First-principles data

Compound, Case, Functional, Remark, Result
non-crystalline Al2O3 carrying 7.2 OH per nm² of surface, "Si atom (bonded to 3 H and N) of intact adsorbed SiH3(NEt2), coverage 0.90 × 10¹⁴ cm⁻²", HSE06 ΔSCF on r2SCAN+rVV10 geometries, "not checked against measurements; one small patch, and a learned potential made the glass; the surface is metastable, as it has a lower form", core-level Si 2p3/2 binding-energy shift (relative to Si bonded to 3 H and N in gaseous SiH3(NEt2)) 0.26 eV
"hydroxylated α-cristobalite SiO2(101) (single silanols, 4.9 OH/nm²)", "Si atom (in SiH2; bonded to 2 H, and to O of the surface) of the adsorbed product of the step O-SiH2(NEt2)* + H → O-SiH2* + HNEt2 (earlier: SiH2(NEt2)2 binds at O-H and loses NEt2 as HNEt2), coverage 0.61 × 10¹⁴ cm⁻²", r2SCAN ΔSCF on r2SCAN+rVV10 geometries, not checked against measurements; the product may have lower forms, core-level Si 2p3/2 binding-energy shift (relative to Si bonded to 2 H and 2 N in gaseous SiH2(NEt2)2) 1.50 eV; initial-state part of the Si 2p3/2 shift (relative to Si bonded to 2 H and 2 N in gaseous SiH2(NEt2)2) 1.73 eV; final-state (screening) part of the Si 2p3/2 shift (relative to Si bonded to 2 H and 2 N in gaseous SiH2(NEt2)2) -0.23 eV
silicon (100) surface in the 2×1 reconstruction with one fluorine atom bonded to each dimer atom, "Si atom (in C3H9Si; bonded to 3 C, and to F of the surface) of reacted SiHMe3 (split into C3H9FSi (with F from the slab, with no bond to the surface) and H (on Si)), coverage 0.85 × 10¹⁴ cm⁻²", HSE06 ΔSCF on r2SCAN+rVV10 geometries, not checked against measurements; other products may be lower, core-level Si 2p3/2 binding-energy shift (relative to Si bonded to H and 3 C in gaseous SiHMe3) 1.16 eV
"hydroxylated monoclinic HfO2(-111), with 2.3 terminal OH and 2.3 bridging OH per nm²", "Si atom (bonded to O and 3 C) of intact adsorbed SiMe3(OMe), coverage 0.76 per nm²", PBEsol ΔSCF on r2SCAN+rVV10 geometries, "not checked against measurements; at best metastable, as a reacted form is lower", core-level Si 2p3/2 binding-energy shift (relative to Si bonded to O and 3 C in gaseous SiMe3(OMe)) 0.17 eV
bare Ru(0001), "Si atom (in C3H9Si; bonded to 3 C, and to 3 Ru of the surface) of reacted SiMe3Cl (split into C3H9Si (on Ru) and Cl (on Ru)), coverage 0.99 per nm²", PBEsol ΔSCF on r2SCAN+rVV10 geometries, not checked against measurements; other products may be lower, Si 2p3/2 core-electron binding energy shift (ΔCEBE) from Si attached to 3 C and one Cl in an isolated Si(CH3)3Cl molecule after adding the work function of the surface without adsorbate -2.00 eV
amorphous InGaZnO4 with 6.9 OH per nm², "Si atom (bonded to 3 C, and to O of the surface) of intact adsorbed SiMe3Cl, coverage 0.86 per nm²", HSE06 ΔSCF on r2SCAN+rVV10 geometries, "not checked against measurements; one small patch, and a learned potential made the glass; the surface is metastable, as it has a lower form; partly dissociated, with a bond stretched by over 18%; at best metastable, as a reacted form is lower", Si 2p3/2 BE shift referenced to Si attached to 3 C and one Cl in chlorotrimethylsilane vapor -1.07 eV